{"compound": "cubic Y2O3", "space_group": "Ia-3", "system": "vacancy of O next to a vacancy of O, charge +1, spin 1/2, about C2 symmetry, nucleus: Y with 5 O at 2.18 to 2.30 Å, 3.62 Å from the atom with the most spin, mean of 2 alike", "method": "HSE06", "remark": "hardly checked against measurements for such a metal; the orbital term is left out, and may be large; the isotropic part lacks core polarization", "smallest-magnitude principal value of the ⁸⁹Y hyperfine tensor [MHz]": -22.1, "⁸⁹Y principal hyperfine coupling constant (intermediate in magnitude) [MHz]": -22.6, "⁸⁹Y principal hyperfine coupling constant (largest in magnitude) [MHz]": -36.1}